Simulation summary

Y6Si3Te2S [C2/m] was studied in HSE12, where its average volume per atom equals 25.6 Å³/atom.
LaInF6 [Fm-3m] ((001) plane strained biaxially by +2%) was studied in r²SCAN, where its average volume per atom equals 22.2 Å³/atom.
Within SevenNet-0 (machine-learned potential), Hf3SiO8 [I-42m] is found to have an average volume per atom of 10.7 Å³/atom.
ZrTiV2Si2 [P4mm] was studied in HSE06, where its average volume per atom equals 15.2 Å³/atom.
RbTcF6 [Fm-3m] was studied in SevenNet-0 (machine-learned potential), where its average volume per atom equals 26.7 Å³/atom.
Hg4ZnSe2Te3 [Imm2] was studied in HSEsol, where its average volume per atom equals 30.3 Å³/atom.
Ti4SiSn [C2/m] was studied in r²SCAN, where its average volume per atom equals 16.8 Å³/atom.
BaSb2B2O7 [R32] was studied in PBEsol, where its average volume per atom equals 13.7 Å³/atom.
Within r²SCAN, BaSrAsI [R3m] ((11-20) plane strained biaxially by -0.8%) is found to have an average volume per atom of 38.7 Å³/atom.
Within HSE06, GaAlTeSSe [P1] is found to have an average volume per atom of 26.7 Å³/atom.
Ge3Te [P4/mmm] was studied in MACE-MPA-0 (machine-learned potential), where its average volume per atom equals 23.5 Å³/atom.
Within HSE06, HfPd2Au [I4/mmm] is found to have an average volume per atom of 16.5 Å³/atom.